Computed values

Within hybrid DFT (HSE06), a single oxygen vacancy with an added NH unit near the amorphous Al2O3/amorphous InGaZnO4 heterointerface (0.2 Å deep in a-InGaZnO4, measured from interface 1) (remark: one site in one model; the passivant doesn't stay bonded at the defect; includes a wider rearrangement of the stack; an unsure charge correction; this method missed its lab check) is found to have an ε(+6/+5) − E_VBM, a-InGaZnO4 of 1.38 eV. A neutral Sb atom on N's site in clean In-adatom InN(0001)-(2×2) surface (1.30 nm² surface cell) was studied in r²SCAN+rVV10 (remark: includes a rearrangement of the surface), where its d̄_Sb-host, fourth atomic layer equals 2.75 Å. Within DFT (r2SCAN), the Al-S pair (Al_Hf–S_O) in m-hafnium oxide (-1 charge state, on the oxygen site with 4 hafnium neighbors between 2.14 and 2.25 Å) (remark: such values missed their lab check, which had only other elements; the frozen core may make Hf's shifts 10 to 20% too large) is found to have a defect-induced change in the 4f binding energy of one hafnium atom 3.1 Å from the center of the defect (initial-state model, relative to the perfect crystal) of -0.33 eV, a defect-induced change in the 4f binding energy of one hafnium atom 3.2 Å from the center of the defect (initial-state model, relative to the perfect crystal) of -0.49 eV, a defect-induced change in the 4f binding energy of one hafnium atom 3.4 Å from the center of the defect (initial-state model, relative to the perfect crystal) of -0.25 eV, a defect-induced change in the 4f binding energy of one hafnium atom 3.7 Å from the center of the defect (initial-state model, relative to the perfect crystal) of -0.34 eV and a defect-induced change in the 4f binding energy of one hafnium atom 4.1 Å from the center of the defect (initial-state model, relative to the perfect crystal) of -0.38 eV. The reaction Ta-N-H* + AlCl3 → Ta-N-AlCl2* + HCl (next cycle's ligand exchange; following N-H* + TaCl5 → N-TaCl4* + HCl and then N-TaCl4* + NH3 → N-TaCl3(NH2)* + HCl and then N-TaCl3(NH2)* + NH3 → N-TaCl2(NH2)2* + HCl and then N-TaCl2(NH2)2* + NH3 → N-TaCl(NH2)3* + HCl and then N-TaCl(NH2)3* + NH3 → N-Ta(NH2)4* + HCl; the grafted Ta is bonded to one NH of the surface) on (0001) face of β-Si3N4 bearing 6.0 NH2 and 6.0 NH per 100 Å² (1.50 nm² supercell) was studied in transition-state theory on rev-vdW-DF2//r²SCAN+rVV10 (remark: r2SCAN+rVV10 missed its lab check on barriers; a higher saddle may lie on the way; a lower path may exist; the products lie above the transition state), where its log k (k in s⁻¹) for crossing the barrier from an intermediate, 100 °C equals -2.9, its log k (k in s⁻¹) for crossing the barrier from an intermediate, 200 °C equals 0.4, its log k (k in s⁻¹) for crossing the barrier from an intermediate, 300 °C equals 2.6 and its log k (k in s⁻¹) for crossing the barrier from an intermediate, 400 °C equals 4.1. An In atom (bonded to 5 O; to 6 O without the defect; 3.38 Å from the defect) at interstitial H (charge -1; as H on metal; nearest metals In at 1.7 Å, In at 2.0 Å, In at 3.0 Å, In at 3.3 Å and In at 3.4 Å) in amorphous In-Ga mixed oxide with a molar In-to-Ga ratio of 3:1 was studied in DFT (r2SCAN) (remark: such values missed their lab check, which had only other elements; a learned potential made the glass; usually not the lowest form at this charge), where its ¹¹⁵In quadrupolar coupling constant C_Q equals 270 MHz and its electric-field-gradient (EFG) asymmetry η equals 0.23. Within r²SCAN ΔSCF on r²SCAN+rVV10 geometries, an Al atom (bonded to 2 C, and to N of the surface) of intact adsorbed AlEt3 on bare AlN(10-10) surface (surface coverage 1.08 nm⁻²) (remark: its lab check passed, but had no case like this; partly dissociated, with a bond stretched by over 18%; at best metastable, as a reacted form is lower) is found to have a binding energy offset of the aluminum 2p3/2 photoemission peak from the substrate's own peak of 0.63 eV, an Al 2p3/2 CLS in the initial-state approximation, relative to the substrate peak of 0.43 eV and a final-state term of ΔE_B(Al 2p3/2) relative to the substrate peak of 0.20 eV. the transition state of the gas-phase ligand exchange SiH2I2 + BCl3 → SiHClI2 + BHCl2 (singlet path) was studied in ωB97X-D3(BJ), where its B-H distance (forming bond) equals 1.31 Å and its forming-bond B-H Mayer BO equals 0.47. Within ωB97M-V/SMD//B3LYP-D4, the transition state of the first step in aqueous-phase Si-O cleavage of the SiO2 model compound Si(OH)F2-OSiH3 by H2O (2 further explicit waters, in pure water, associative path; at this point: Si-O forms and H transfer) is found to have a Wiberg bond index (WBI) for the Si-O bond to the departing group of 0.72, an IAO net charge q(Si) of the central atom of 2.01 e, a leaving O atom charge (IAO) of -1.02 e and a WBI(Si–O, forming) of 0.27. Within LAK on r²SCAN geometries, an O atom (bonded to 1 Ga and 2 Zn at 1.83 to 1.98 Å) in amorphous In-Ga-Zn-O (In:Ga:Zn = 1:1:4) (no defects, quench #6) (remark: such values missed their lab check; a learned potential made the glass) is found to have an electric quadrupole coupling constant C_Q of the O-17 nucleus of 4.40 MHz. Within rev-vdW-DF2//r²SCAN+rVV10, the removal of one surface atom as SiCl4(g) on initially bare 4H-SiC(11-20), after adsorbing 7.5 HCl per nm² (1.07 nm² cell) (remark: not checked against measurements; an upper bound) is found to have an energy cost of removal at the easiest site found, with any ligands abstracted from the surface of 8.99 eV. Within r²SCAN with semicore states, an O atom (bonded to 3 In and 1 Ga at 1.96 to 2.44 Å) in amorphous In-Ga-Zn-O (In:Ga:Zn = 4:1:1) (no defects, quench #6) (remark: such values missed their lab check; a learned potential made the glass) is found to have an electric quadrupole coupling constant C_Q of the O-17 nucleus of 3.44 MHz. Within HSE06 ΔSCF on r²SCAN geometries, the Ga-Zn pair (Ga_As–Zn_Ga) in gallium arsenide (charge -1, atom: As with 1 Zn at 2.39 Å and 3 Ga at 2.44 to 2.46 Å, 2.4 Å from the defect) (remark: such values missed their lab check; one k-point can split like atoms by about 0.3 eV) is found to have a ΔE_B(As 3d) relative to the perfect crystal of -0.35 eV. The Mg-Mg pair (Mg_B–Mg_B) in boron nitride (F-43m, no. 216) (global-minimum configuration found for each charge state) was studied in hybrid DFT (HSE06) (remark: the pair may not be bound; not checked against measurements), where its change in defect formation energy at -1.5% volumetric strain under hydrostatic deformation, charge state -2, Fermi level at the VBM equals 798 meV, its change in defect formation energy at +1.5% volumetric strain under hydrostatic deformation, charge state -2, Fermi level at the VBM equals -785 meV, its E_f(ε) − E_f(0) for charge state q = -2 with E_F at the VBM, biaxial strain ε = -2% in the (001) plane, most favorable orientation equals 1278 meV, its E_f(ε) − E_f(0) for charge state q = -2 with E_F at the VBM, biaxial strain ε = +2% in the (001) plane, most favorable orientation equals -2094 meV, its formation enthalpy change of the defect in charge state -2 with uniaxial loading along [110] to -1% strain, preferred orientation, Fermi energy at the valence-band edge equals 219 meV and its formation enthalpy change of the defect in charge state -2 with uniaxial loading along [110] to +1% strain, preferred orientation, Fermi energy at the valence-band edge equals -534 meV. the aqueous conversion of [TiO(C2H4NO2)2(OH)2]²⁻ (distorted octahedral, singlet, ligand bound by 2 amine N and 1 carboxyl O) to [TiO(C2H4NO2)2(OH)2]²⁻ (octahedral, singlet, ligand bound by 1 amine N and 2 carboxyl O) (ligand, in any protonation state: glycinate) was studied in PBE0-D3(BJ)/SMD//B3LYP-D4 with no outer waters (remark: not checked against measurements), where its standard Gibbs free energy change at 25 °C equals -2.4 kJ mol⁻¹. Y-doped polar orthorhombic Hf0.5Zr0.5O2 (Pca2₁) with Y on 12.5% of cation sites and charge-compensating vacancies on 3.12% of O sites ((111)-oriented film at 0% biaxial strain, single Hf14Zr14Y4O62 special quasirandom structure, lowest unconstrained polarization-switching path found for 32 formula units) was studied in DFT (PBEsol) (remark: not checked against measurements), where its energy barrier for polarization reversal equals 61.3 meV per formula unit. Si-Si bond cleavage in SiH(OSiH3)(SiH3)-SiH3 (a cluster model of the native oxide on silicon) by HF2⁻ in aqueous solution (3 additional explicit H₂O, etchant at 1 mol L⁻¹, associative reaction path) was studied in r²SCAN-D4/SMD//B3LYP-D4 (remark: this method missed its lab check; no saddle was found, so a constrained structure stands in for it; in ωB97M-V/SMD it lies below a neighboring minimum, so is no barrier from that side), where its activation free energy from the separated reactants to the first transition state (Si–F bond formation) at 25 °C equals 34.9 kJ mol⁻¹. An ordered monolayer of the amine C8H19N (R-NH2 → RNH2*, R = octyl) on clean β-Ga2O3(010) (packing density 4.37 molecules/nm², 3 per supercell) was studied in rev-vdW-DF2 (remark: this kind of calculation missed its lab check; includes a rearrangement of the surface), where its d_SAM (top uncoated-surface atom to top adsorbate atom, excl. H) equals 9.5 Å. Within r²SCAN with a full core hole, the O atom (of those within 4 Å) whose 1s level changes most at an O vacancy (charge +2) in amorphous In-Ga mixed oxide with a molar In-to-Ga ratio of 1:1 (remark: such values missed their lab check; a learned potential made the glass; some sites aren't minima in HSE06; some sites include a lasting rearrangement of the glass) is found to have an O K-edge XAS onset energy averaged over 38 sites (at a cross section of 0.25 Mb, broadened by 1 eV, aligned to the experimental ZnO peak) of 531.87 eV, a minimum O K-edge absorption onset over 38 sites (cross-section threshold 0.25 Mb, 1 eV broadening, calibrated to the measured ZnO peak) of 530.46 eV, an O K-edge onset (σ = 0.25 Mb, 1 eV broadening, calibrated to expt. ZnO peak, max. of 38 sites) of 532.97 eV, a 1σ(E_onset) for O K-edge absorption over 38 sites of 0.55 eV, an average O K-edge XAS onset for the 10 atoms with 2 In and 1 Ga nearest neighbors (σ_abs = 0.25 Mb, 1 eV broadening, calibrated against the measured peak of ZnO) of 531.50 eV and an average O K-edge XAS onset for the 3 atoms with 2 In and 2 Ga nearest neighbors (σ_abs = 0.25 Mb, 1 eV broadening, calibrated against the measured peak of ZnO) of 532.53 eV. a free-standing (-111) film of 5 cation layers cut from monoclinic (P21/c) Hf0.5Zr0.5O2 (Hf and Zr in alternate planes, with 4 × (O replaced by NH) on each face per 44 Å² cell) was studied in one-shot HSE06 on r²SCAN+rVV10 orbitals and geometries (remark: not checked against measurements; sensitive to the arrangement of H; the k-mesh can miss a band edge), where its electron affinity E_vac − E_C (bulk E_C, avg. of both faces) equals 0.26 eV. P incorporated on the Se sublattice in MgZn3Se4 (P-43m, no. 215) (atomically ordered alloy) was studied in DD-RSH-CAM (remark: this method missed its lab check), where its (1+/0) thermodynamic transition level above the valence band edge equals 0.72 eV, its donor ionization energy (1+/0) equals 2.65 eV, its acceptor ionization energy (0/1−) equals 1.11 eV and its (0/1−) thermodynamic transition level below the conduction band edge equals 2.26 eV. Within DFT (r2SCAN), a Zn atom (bonded to 4 O; 3.20 Å from the defect) at interstitial H (charge -1; as H on metal; nearest metals Zn at 1.7 Å, Zn at 1.8 Å, Zn at 2.9 Å, Zn at 3.0 Å and Ga at 3.1 Å) in amorphous Ga-Zn mixed oxide with a molar Ga-to-Zn ratio of 1:5 (remark: such values missed their lab check; a learned potential made the glass; usually not the lowest form at this charge) is found to have a C_Q (e²qQ/h) of ⁶⁷Zn of -27.2 MHz and an electric-field-gradient (EFG) asymmetry η of 0.72. A substrate-free layer, 1.13 nm thick, parallel to the (111) plane of platinum (Fm-3m, no. 225) (thickness: 5 atomic layers, top-side adsorbate: ordered O at 7.5 atoms/nm², temperature: 300 K, transport direction: [1-21]) was studied in DFT (PBEsol) (remark: not checked against measurements), where its conductance per unit width in the ballistic limit (Fermi energy shifted by -0.2 eV) equals 19.9 G₀/nm, its conductance per unit width in the ballistic limit (Fermi energy shifted by -0.1 eV) equals 19.5 G₀/nm, its conductance per unit width in the ballistic limit (Fermi energy shifted by +0.1 eV) equals 16.3 G₀/nm and its conductance per unit width in the ballistic limit (Fermi energy shifted by +0.2 eV) equals 15.0 G₀/nm. Within DFT (r2SCAN), Ru on Ga's site in Ga3AlP4 (P-43m) (an ordered alloy) (remark: this charge state isn't settled) is found to have a Bader charge on Ru for defect charge state q = -1 of 0.17 e. Within B3LYP-D4/C-PCM, the first transition state in the aqueous cleavage of the Si-H bond of SiH(NH2)2-H (a cluster model of hydrogen-rich nitride or polysilazane) by HF (3 further explicit waters, etchant at 1 mol/L, associative path; at this point: Si-F forms) is found to have a r(Si–H_leaving) of 1.468 Å, a magnitude of the unstable-mode frequency of 68 cm⁻¹, a Si-F distance (forming bond) of 2.558 Å and an angle between the forming bond and the leaving-group bond of 72 °.